DFT results

At the DFT-HSE06 level, Nb3Ru4Al [R-3m] shows a shear modulus (Hill average) of 72.03 GPa, a Young's modulus (Hill average) of 197.9 GPa, an elastic constant C11 of 411.3 GPa, an elastic constant C12 of 193.2 GPa, an elastic constant C13 of 189.9 GPa and an elastic constant C33 of 388.2 GPa. At the MACE-MPA-0 (machine-learned potential) level, Mg2Hg2SeTe3 [P3m1] shows a shear modulus (Hill average) of 12.76 GPa, a Young's modulus (Hill average) of 34.01 GPa, an elastic constant C11 of 54.00 GPa, an elastic constant C12 of 29.57 GPa, an elastic constant C13 of 20.60 GPa and an elastic constant C33 of 56.25 GPa. At the PET-OMat-S (machine-learned potential) level, LuCuAl4Ge2 [R-3m] shows a shear modulus (Hill average) of 43.59 GPa, a Young's modulus (Hill average) of 111.0 GPa, an elastic constant C11 of 147.9 GPa, an elastic constant C12 of 55.47 GPa, an elastic constant C13 of 50.94 GPa and an elastic constant C33 of 127.8 GPa. At the PET-OMAD-S (machine-learned potential) level, Au2Ag6Sb [Immm] shows a shear modulus (Hill average) of 27.89 GPa, a Young's modulus (Hill average) of 77.19 GPa, a Poisson's ratio (Hill average) of 0.384, a longitudinal speed of sound in a polycrystal of 3.482 km/s, a transverse speed of sound in a polycrystal of 1.513 km/s and an elastic Debye temperature of 195.6 K. According to SevenNet-0 (machine-learned potential), SrAg4Zn [P-6m2] has a shear modulus (Hill average) of 16.35 GPa, a Young's modulus (Hill average) of 44.91 GPa, an elastic constant C11 of 76.46 GPa, an elastic constant C12 of 43.04 GPa, an elastic constant C13 of 48.99 GPa and an elastic constant C33 of 106.9 GPa. According to SevenNet-l3i5 (machine-learned potential), BaAl2Ti2O8 [P-3] has a shear modulus (Hill average) of 26.96 GPa, a Young's modulus (Hill average) of 71.26 GPa, an elastic constant C11 of 117.7 GPa, an elastic constant C12 of 54.72 GPa, an elastic constant C13 of 43.02 GPa and an elastic constant C33 of 90.32 GPa. According to SevenNet-0+D3(BJ) (machine-learned potential), Na2SrBe2F8 [R-3m] has a shear modulus (Hill average) of 17.55 GPa, a Young's modulus (Hill average) of 47.47 GPa, an elastic constant C11 of 78.05 GPa, an elastic constant C12 of 39.33 GPa, an elastic constant C13 of 35.16 GPa and an elastic constant C33 of 112.7 GPa. According to EAM (force field), Au8Ag3 [C2/m] has a shear modulus (Hill average) of 31.99 GPa, a Young's modulus (Hill average) of 89.77 GPa, a Poisson's ratio (Hill average) of 0.403, a longitudinal speed of sound in a polycrystal of 3.398 km/s, a transverse speed of sound in a polycrystal of 1.369 km/s and an elastic Debye temperature of 180.2 K.